## interstitial oxygen near the interfaces of SiO2 with the two polar faces of Al0.25Ga0.75N, 0.4 Å into the amorphous SiO2 from interface 2, the N face, (000-1), of Al0.25Ga0.75N against SiO2, bonded to 1 N + 1 Si at charge +1, bonded to 1 Al + 1 Ga + 1 Si at charge -2
DFT-HSE06 results
remark: one site in one model; shallow levels aren't counted; includes a wider rearrangement of the stack
stable defect charge at E_F − E_V = 0, with E_V that of Al0.25Ga0.75N: 1 e
stable charge state at the CBM of Al0.25Ga0.75N: -2 e

## missing N atom near the interface of an Al2O3 film on Al0.25Ga0.75N(0001), 0.9 Å into the Al0.25Ga0.75N from interface 2, the N face, (000-1), of Al0.25Ga0.75N against Al2O3, at a site bonded to 1 Al + 3 Ga
HISS results
remark: one site in one model; shallow levels aren't counted; the defect moves or rebonds away from this site; includes a wider rearrangement of the stack
stable defect charge at E_F − E_V = 0, with E_V that of Al0.25Ga0.75N: 3 e
stable charge state at the CBM of Al0.25Ga0.75N: -1 e